{"formula": "bare Ge(100) p(2×2) surface with tilted dimers", "case": "C atom (bonded to 3 H and Si; one of 3 alike) of intact adsorbed SiMe3(OMe), areal coverage of 0.78 per square nanometer", "xc": "r²SCAN on r²SCAN+rVV10 geometries", "Bader charge of C (ground state) [e]": -0.80, "Bader charge of C (with the core hole, counting its charge) [e]": -1.45, "adsorbate's gain of Bader electrons with the core hole (which overstates the charge transfer)": 0.14, "range of the initial-state C 1s shifts over the like atoms (highest less lowest) [eV]": 0.28}
{"formula": "hydroxylated (010) surface of β-Ga2O3 with OH densities of 5.8 nm⁻² (terminal) and 5.8 nm⁻² (bridging)", "case": "C atom (in C4H10GaO3; bonded to 2 H, O and C) of the adsorbed product of the step O-GaEt2* + O3 → O-GaEt(CH2CH2-OOOH)* (earlier: GaEt3 binds at O-H and loses Et as C2H6), areal coverage of 0.73 per square nanometer", "xc": "r²SCAN on r²SCAN+rVV10 geometries", "remark": "the product may have lower forms", "Bader charge of C (ground state) [e]": 0.42, "Bader charge of C (with the core hole, counting its charge) [e]": -0.58, "adsorbate's gain of Bader electrons with the core hole (which overstates the charge transfer)": 0.14}
{"formula": "hydroxylated w-ZnO(0001) with a bridging OH coverage of 5.6 nm⁻²", "case": "C atom (in C9H17N2Zr; bonded to 3 H and N; one of 4 alike) of the adsorbed product of the step O-H* + ZrCp(NMe2)3 → O-Zr(C5H5)(NMe2)2* + HNMe2, areal coverage of 0.92 per square nanometer", "xc": "r²SCAN on r²SCAN+rVV10 geometries", "remark": "the slab has an unscreened polarization field; the product may have lower forms", "Bader charge of C (ground state) [e]": 0.28, "Bader charge of C (with the core hole, counting its charge) [e]": -0.80, "adsorbate's gain of Bader electrons with the core hole (which overstates the charge transfer)": 0.16, "range of the initial-state C 1s shifts over the like atoms (highest less lowest) [eV]": 0.39}
{"formula": "OH-terminated m-ZrO2(-111) (4.5 bridging OH nm⁻²)", "case": "C atom (bonded to 3 H and Hf) of intact adsorbed Hf(MeCp)2Me(OMe), areal coverage of 0.75 per square nanometer", "xc": "r²SCAN on r²SCAN+rVV10 geometries", "Bader charge of C (ground state) [e]": -0.37, "Bader charge of C (with the core hole, counting its charge) [e]": -1.19, "adsorbate's gain of Bader electrons with the core hole (which overstates the charge transfer)": 0.13}
{"formula": "4H-SiC", "sg": "P63mc", "case": "interstitial Ti, 4H polytype, charge +4, atom: C with 4 Si at 1.94 to 2.11 Å and 1 Ti at 1.97 Å, 2.0 Å from the defect", "xc": "r2SCAN meta-GGA", "Bader charge of C (ground state) [e]": -2.41, "change in the Bader charge of C (from the perfect crystal) [e]": 0.32}
{"formula": "clean Rh(111) surface", "case": "C atom (bonded to 3 H and S) of intact adsorbed MeSH, areal coverage of 1.01 per square nanometer", "xc": "r²SCAN on r²SCAN+rVV10 geometries", "remark": "at best metastable, as a reacted form is lower", "Bader charge of C (ground state) [e]": -0.18, "Bader charge of C (with the core hole, counting its charge) [e]": -1.14, "adsorbate's gain of Bader electrons with the core hole (which overstates the charge transfer)": 0.67}
{"formula": "clean TiN(100)", "case": "C atom (in C4H10N; bonded to 2 H, N and C; one of 2 alike) of the adsorbed product of the step SiH2(NEt2)2 → SiH2(NEt2)* + NEt2*, areal coverage of 0.86 per square nanometer", "xc": "r²SCAN on r²SCAN+rVV10 geometries", "remark": "the program warned about the relaxation's electronic state; the product may have lower forms", "Bader charge of C (ground state) [e]": 0.50, "range of the initial-state C 1s shifts over the like atoms (highest less lowest) [eV]": 0.06}
{"formula": "sapphire (Al2O3)", "case": "carbon-on-aluminum substitution paired with a lanthanum-on-aluminum substitution, charge +1, atom: C with 3 O at 1.29 to 1.30 Å and 1 La at 3.26 Å, part of the defect", "xc": "r2SCAN meta-GGA", "Bader charge of C (ground state) [e]": 2.32}
{"formula": "clean Co(0001) surface", "case": "C atom (bonded to 2 H, C and Ga; C-C 1.52 Å, C-Ga 2.00 Å) of intact adsorbed GaEt3, areal coverage of 1.19 per square nanometer", "xc": "r²SCAN on r²SCAN+rVV10 geometries", "remark": "at best metastable, as a reacted form is lower", "Bader charge of C (ground state) [e]": -0.31, "Bader charge of C (with the core hole, counting its charge) [e]": -1.15, "adsorbate's gain of Bader electrons with the core hole (which overstates the charge transfer)": 0.55}
{"formula": "clean (0001) surface of hexagonal La2O3", "case": "C atom (in C2H5S; bonded to 2 H, C and S) of reacted EtSH (split into C2H5S (on La) and H (on O)), areal coverage of 0.83 per square nanometer", "xc": "r²SCAN on r²SCAN+rVV10 geometries", "remark": "other products may be lower; a little less sure, as it converged slowly", "Bader charge of C (with the core hole, counting its charge) [e]": -1.06, "adsorbate's gain of Bader electrons with the core hole (which overstates the charge transfer)": 0.21}
{"formula": "bare β-Si3N4(0001)", "case": "C atom (bonded to 3 H and C; 2.3 Å above the adsorbate-free surface's top heavy atom) of intact adsorbed SiH2(NHtBu)2, coverage 0.67 per nm²", "xc": "r²SCAN on r²SCAN+rVV10 geometries", "remark": "the surface is metastable, as it has a lower form; partly dissociated, with a bond stretched by over 18%; at best metastable, as a reacted form is lower", "Bader charge of C (ground state) [e]": -0.03, "Bader charge of C (with the core hole, counting its charge) [e]": -1.11, "adsorbate's gain of Bader electrons with the core hole (which overstates the charge transfer)": 0.12}
{"formula": "bare, unpassivated NiSi(010) (space group No. 62, Pnma setting, b shortest)", "case": "C atom (bonded to 3 H and C; one of 4 alike) of intact adsorbed Si(OEt)4, areal coverage of 0.44 per square nanometer", "xc": "r²SCAN on r²SCAN+rVV10 geometries", "remark": "the thin slab distorts; the surface is metastable, as it has a lower form", "Bader charge of C (ground state) [e]": 0.05, "Bader charge of C (with the core hole, counting its charge) [e]": -1.12, "adsorbate's gain of Bader electrons with the core hole (which overstates the charge transfer)": 0.27, "range of the initial-state C 1s shifts over the like atoms (highest less lowest) [eV]": 0.51}
{"formula": "bare Al(111)", "case": "C atom (in C12H10Co2O6; bonded to 2 C and 2 Co) of reacted dicobalt hexacarbonyl tert-butylacetylene (rearranged), coverage 0.91 per nm²", "xc": "r²SCAN on r²SCAN+rVV10 geometries", "remark": "other products may be lower; a charge-transfer final state, so the main line may lie higher", "Bader charge of C (with the core hole, counting its charge) [e]": -1.20, "adsorbate's gain of Bader electrons with the core hole (which overstates the charge transfer)": 0.82}
{"formula": "clean Mo(110) surface", "case": "C atom (bonded to 3 H and Pt) of intact adsorbed Pt(MeCp)Me3, areal coverage of 0.89 per square nanometer", "xc": "r²SCAN on r²SCAN+rVV10 geometries", "remark": "partly dissociated, with a bond stretched by over 18%", "Bader charge of C (ground state) [e]": -0.18, "adsorbate's gain of Bader electrons with the core hole (which overstates the charge transfer)": 0.63}
{"formula": "hydroxylated α-cristobalite SiO2(101) (single silanols, 4.9 OH/nm²)", "case": "C atom (in CH6AlN2; bonded to 3 H and Al) of the adsorbed product of the step O-AlMe2* + N2H4 → O-AlMe(NHNH2)* + CH4 (earlier: AlMe3 monomer binds at O-H and loses Me as CH4), areal coverage of 0.61 per square nanometer", "xc": "r²SCAN on r²SCAN+rVV10 geometries", "remark": "the product may have lower forms", "Bader charge of C (ground state) [e]": -0.72, "Bader charge of C (with the core hole, counting its charge) [e]": -1.36, "adsorbate's gain of Bader electrons with the core hole (which overstates the charge transfer)": 0.10}
{"formula": "OH-terminated m-HfO2(001) (7.6 bridging OH nm⁻²)", "case": "C atom (in C4HF6; bonded to H, F and 2 C) of reacted hexafluorobutadiene (turned into C4HF6 (with H from the slab, on Hf and O)), areal coverage of 0.95 per square nanometer", "xc": "r²SCAN on r²SCAN+rVV10 geometries", "remark": "other products may be lower", "Bader charge of C (ground state) [e]": 0.45, "Bader charge of C (with the core hole, counting its charge) [e]": -0.56, "adsorbate's gain of Bader electrons with the core hole (which overstates the charge transfer)": 0.21}
{"formula": "clean Cu(111) surface", "case": "C atom (bonded to 2 H, O and C; one of 4 alike) of intact adsorbed Si(OEt)4, areal coverage of 0.67 per square nanometer", "xc": "r²SCAN on r²SCAN+rVV10 geometries", "Bader charge of C (ground state) [e]": 0.43, "Bader charge of C (with the core hole, counting its charge) [e]": -0.61, "adsorbate's gain of Bader electrons with the core hole (which overstates the charge transfer)": 0.35, "range of the initial-state C 1s shifts over the like atoms (highest less lowest) [eV]": 0.36}
{"formula": "fluorine-passivated Si(100)-2×1 surface with a single F on every dimer atom", "case": "C atom (in C6H15O3Si; bonded to 3 H and C; one of 3 alike) of reacted Si(OEt)4 (split into C6H15FO3Si (with F from the slab, with no bond to the surface) and C2H5O (on Si)), areal coverage of 0.85 per square nanometer", "xc": "r²SCAN on r²SCAN+rVV10 geometries", "remark": "other products may be lower", "Bader charge of C (ground state) [e]": 0.03, "Bader charge of C (with the core hole, counting its charge) [e]": -1.10, "adsorbate's gain of Bader electrons with the core hole (which overstates the charge transfer)": 0.06, "range of the initial-state C 1s shifts over the like atoms (highest less lowest) [eV]": 0.15}
{"formula": "clean GaN(10-10)", "case": "C atom (in C3H7O; bonded to H, O and 2 C) of reacted iPrOH (split into C3H7O (on Ga) and H (on N)), areal coverage of 1.01 per square nanometer", "xc": "r²SCAN on r²SCAN+rVV10 geometries", "remark": "other products may be lower", "Bader charge of C (ground state) [e]": 0.60, "Bader charge of C (with the core hole, counting its charge) [e]": -0.54, "adsorbate's gain of Bader electrons with the core hole (which overstates the charge transfer)": 0.17}
{"formula": "NbSi2", "sg": "P6222", "case": "C migration by the interstitial mechanism, at the highest saddle for diffusion within the (001) plane, C next to 2 Si and 1 Nb", "xc": "r2SCAN meta-GGA", "Bader charge of C [e]": -2.25, "Bader volume of C [Å³]": 12.0}
{"formula": "bare Si0.5Ge0.5(100), with buckled dimers (p(2×2))", "case": "C atom (bonded to F and 2 C; one of 2 alike) of intact adsorbed hexafluorobutadiene, coverage 0.82 per nm²", "xc": "r²SCAN on r²SCAN+rVV10 geometries", "remark": "one random arrangement of the alloy; less sure, as electrons probably drifted into a level that the hole pulls down", "Bader charge of C (with the core hole, counting its charge) [e]": -0.45, "adsorbate's gain of Bader electrons with the core hole (which overstates the charge transfer)": 0.35}
{"formula": "hydroxylated anatase TiO2(001), with 4.7 terminal OH per nm²", "case": "C atom (bonded to H, O and C) of intact adsorbed MeCHO, coverage 0.78 per nm²", "xc": "r²SCAN on r²SCAN+rVV10 geometries", "remark": "the real surface's full reconstruction is left out; at best metastable, as a reacted form is lower; less sure, as electrons probably drifted into a level that the hole pulls down", "Bader charge of C (with the core hole, counting its charge) [e]": -0.09, "adsorbate's gain of Bader electrons with the core hole (which overstates the charge transfer)": 0.33}
{"formula": "clean Ir(111) surface", "case": "C atom (in C8H20N2Si; bonded to N and 3 C; C-N 1.49 Å, C-C 1.53 Å) of reacted SiH2(NHtBu)2 (split into C8H20N2Si (on Ir) and 2 × H (on Ir)), areal coverage of 0.63 per square nanometer", "xc": "r²SCAN on r²SCAN+rVV10 geometries", "remark": "other products may be lower", "Bader charge of C (ground state) [e]": 0.41}
{"formula": "tantalum nitride (TaN)", "sg": "No. 187", "case": "cleavage through a sheet of C on N sites in the (10-10) plane, WC-type structure, 2.95 C per nm² or 1 per 4 primitive cells of the plane, neutral cell, cut between atomic planes 1.70 Å apart, with N outermost on one side and Ta on the other, with C in the crystal before cleaving", "xc": "r2SCAN meta-GGA", "remark": "r2SCAN probably overstates the clean faces' magnetism", "Bader charge of C [e]": -1.70, "shortest C-Ta distance [Å]": 2.221, "expansion normal to the sheet [Å]": 0.02}